{"formula": "argutite (GeO2)", "case": "arsenic-nitrogen pair (AsGe–NO), charge 0, atom: N with 1 As at 1.78 Å and 2 Ge at 1.85 to 1.86 Å, part of the defect", "xc": "PBEsol ΔSCF on r2SCAN geometries", "remark": "such values missed their lab check", "N 1s core-level shift with respect to N_O in the -1 charge state [eV]": 0.92}
{"formula": "beta-Si3N4", "sg": "P63/m", "case": "iron atom occupying a silicon lattice site (FeSi), charge state -2, 4 unpaired electrons, free-carrier scattering neglected, defect concentration 1 × 10²⁰ cm⁻³, directionally averaged", "xc": "r2SCAN + T-matrix and Boltzmann transport", "remark": "this method missed its lab check on dopants that give free carriers; leaves out scattering by the defect's spin or reorientation; may not be converged in the phonon mesh; this method makes the pure crystal's conductivity far too high", "lattice thermal conductivity κL at 300 K in the mass-only approximation for defect scattering [W m-1 K-1]": 151}
{"formula": "free-standing rs-MgO(110) (bulk space group Fm-3m, thickness of 5 cation layers)", "case": "zero adsorbate coverage", "xc": "r2SCAN+rVV10", "remark": "not checked against measurements", "effective CN in cation plane 1, numbered from the surface inward and averaged over both faces": 3.9, "effective CN in cation plane 2, numbered from the surface inward and averaged over both faces": 5.9, "effective CN in cation plane 3, numbered from the surface inward and averaged over both faces": 6.0}
{"formula": "Mg substituting for Si at the (011) twin boundary in C54 TiSi2", "case": "3.53 solute atoms per nm², with a the shortest axis and c the longest", "xc": "r2SCAN", "remark": "the solute's site lies off the boundary plane", "shortest Mg-Si contact [Å]": 2.61, "shortest Mg-Ti contact [Å]": 2.72, "Bader charge on the magnesium solute [e]": 1.52, "extra boundary-normal displacement of the grains compared with the clean boundary (positive = expansion) [Å]": 0.17}
{"formula": "Cu", "sg": "Fm-3m", "case": "phosphorus interstitial migration", "xc": "PBEsol on rescaled r2SCAN geometries", "remark": "not checked against measurements", "migration barrier for 3D diffusion without ZPE correction [eV]": 0.64, "migration energy Em for three-dimensional diffusion including r2SCAN ZPE [eV]": 0.62}
{"formula": "polar orthorhombic ZrO2 with both Sn substitution (3.12% of cation sites) and uncompensated O-site vacancies (3.12% of O sites)", "case": "no applied stress, random alloy modelled by one Zr31SnO62 SQS, single-domain, axis convention: 1 the longest axis, 3 parallel to P on the fluorite-referenced branch", "xc": "r2SCAN", "remark": "not checked against measurements", "elastic modulus C11 [GPa]": 322, "elastic modulus C22 [GPa]": 353, "elastic modulus C33 [GPa]": 348, "elastic modulus C23 [GPa]": 115, "elastic modulus C13 [GPa]": 93, "elastic modulus C12 [GPa]": 121}
{"formula": "gaseous SbH2Ph", "case": "name: dihydrido(phenyl)antimony", "xc": "ωB97M-V//ωB97X-D3(BJ)", "positive-ion energy change on relaxing from the neutral's geometry [eV]": -0.76}
{"formula": "bond cleavage in CH3CH(CH3)CH3* yielding CH3C(CH3)CH3* and H* on the Mo/N-terminated (001) facet of β-phase Mo2N", "xc": "harmonic transition-state theory on RPBE//rev-vdW-DF2", "remark": "the reactant is unbound in this method, so this means little", "log10 k_fwd (s⁻¹) at 200 °C": 0.5, "log10 k_fwd (s⁻¹) at 300 °C": 2.6, "log10 k_fwd (s⁻¹) at 400 °C": 4.0}
{"formula": "gaseous nitrogen trifluoride (NF3)", "case": "N atom (bonded to 3 F), in the isolated-molecule limit", "xc": "r2SCAN+rVV10", "d(N–F) [Å]": 1.38}
{"formula": "elementary step OOH* + * → OH* + O* on Ru(0001)", "xc": "rev-vdW-DF2", "remark": "not checked against measurements; a bond is so stretched that an adsorbate may be little more than its pieces", "reaction energy for separately adsorbed reactants and products [eV]": -3.78}
{"formula": "RuO4 adsorbed on bare α-quartz SiO2(0001) with siloxane-bridge termination", "case": "associative (non-dissociative) adsorption at 0.70 nm⁻²", "xc": "r2SCAN+rVV10", "total Bader charge summed over the adsorbate atoms, net of nuclear charge [e]": -0.01, "ΔE_vac on adsorption [eV]": 0.01}
{"formula": "gaseous CH3I", "case": "name: iodomethane", "xc": "r2SCAN-D4//ωB97X-D3(BJ)", "remark": "not checked against measurements", "adiabatic electron affinity (anion is a weakly bound complex of fragments) [eV]": 0.89, "vertical detachment energy (VDE) of the anion as a loosely bound fragment complex [eV]": 3.12}
{"formula": "SiH3(NEt2) adsorbed on amorphous HfO2 with 6.7 OH per nm²", "case": "associative (non-dissociative) adsorption at 0.84 nm⁻²", "xc": "HSE06-D3//r2SCAN+rVV10", "remark": "not checked against measurements; one small patch, and a learned potential made the glass", "adsorption energy E_ads (negative = exothermic) [eV]": -1.25}
{"formula": "gaseous CoHF2⁻", "case": "quartet, anion of: difluorohydridocobalt", "xc": "ωB97X-D3(BJ)", "vibrational wavenumber in the harmonic approximation (mode 1 out of 6, lowest first) [1/cm]": 130, "vibrational wavenumber in the harmonic approximation (mode 2 out of 6, lowest first) [1/cm]": 200, "vibrational wavenumber in the harmonic approximation (mode 3 out of 6, lowest first) [1/cm]": 470, "vibrational wavenumber in the harmonic approximation (mode 4 out of 6, lowest first) [1/cm]": 485, "vibrational wavenumber in the harmonic approximation (mode 5 out of 6, lowest first) [1/cm]": 530, "vibrational wavenumber in the harmonic approximation (mode 6 out of 6, lowest first) [1/cm]": 1550}
{"formula": "Mo segregated to the coincidence interface between Ru(0001) and Si-terminated 3C-SiC(111)", "case": "areal solute density 1/0.76 nm⁻², commensurate 4:3 surface cells, θ = 30°, ε(SiC) = 1.4%, 1.4%", "xc": "RPBE", "remark": "not checked against measurements; an idealized interface, with no sites tried inside the SiC", "lowest segregation energy, referenced to a substitutional site in bulk Ru (negative values favour segregation) [eV]": -0.38}
{"formula": "substitutional Al at a top-layer Si site of the Si-terminated Mo3Si(110) surface", "xc": "rev-vdW-DF2", "remark": "this method missed its lab check on pure metals", "E_sub (Al replacing Si, solid Al and Si as references) [eV]": 0.54, "impurity segregation energy, E(this site) − E(same site type 3.2 Å deep) [eV]": 0.30}